Crystal  Symmetry  Functional  Remark  Result  measured
CoGaTaS5 (cobalt gallium tantalum sulfide)  P-1  r2SCAN+rVV10  -  max. atomic moment 2.32 μ_B; saturation magnetisation μ_0M_s 0.00 T; energy by which FM order is favored over the best competing order -12 meV per magnetic atom  -
MnFe2B4 (manganese iron boride)  Immm  r2SCAN  -  bulk modulus K 233 GPa  -
Co2CuGe3 (cobalt copper germanide)  Pmc2_1  r2SCAN  -  net spin moment 0.00 Bohr magnetons per atom  -
LiMnSe2 (lithium manganese selenide)  Pbcn  r2SCAN  -  net spin moment 1.00 Bohr magnetons per atom  -
Ca4SnBi4 intermetallic  Pc  r2SCAN  -  enthalpy of formation -0.75 eV/atom  -
ordered Cd0.2Zn0.8Te  P2_1  HSE06  -  theoretical Eg^dir 2.08 eV  -
Ni3Mo8N12  R-3  r2SCAN  -  average volume per atom 9.9 Å³ per atom  -
MoPt2-type CrNi2  Immm  PBEsol  -  modulus of rigidity 124 GPa; modulus of elasticity 315 GPa  -
WIr3Si4 (tungsten iridium silicide)  P2_1/m  r2SCAN  -  net spin moment 0.00 Bohr magnetons per atom  -
VCoRhSn intermetallic  F-43m  r2SCAN  -  crystallographic density Dx 9.47 g/cc; E_hull (compound itself excluded from the hull) 59 meV per atom; atomization energy per atom 4.79 eV/atom; density of states at the Fermi level 0.55 per eV per atom  -
RuAu3P3 (ruthenium gold phosphide)  P2_1/c  r2SCAN+rVV10  -  net spin moment 0.00 Bohr magnetons per atom  -
iron digermanide (FeGe2)  Cmce  r2SCAN  -  crystallographic density Dx 7.27 g/cc; E_hull (compound itself excluded from the hull) 199 meV per atom; atomization energy per atom 3.98 eV/atom; density of states at the Fermi level 0.45 per eV per atom  FeGe2 (tetragonal, I4/mcm): density 7.7 g/cm³
AlHf2O3  P-1  r2SCAN  -  crystallographic density Dx 9.04 g/cc; E_hull (compound itself excluded from the hull) 116 meV per atom; atomization energy per atom 7.00 eV/atom; density of states at the Fermi level 0.11 per eV per atom  -
SrSc3As3 (strontium scandium arsenide)  R-3c  r2SCAN  -  theoretical band gap Eg 0.00 eV  -
alpha-zinc orthovanadate  -  r2SCAN  -  net spin moment 0.00 Bohr magnetons per atom  -
Sb2Te2S(11-26)  R-3m  r2SCAN+rVV10  perhaps lowered by a distortion  surface energy σ 0.39 J/m^2  -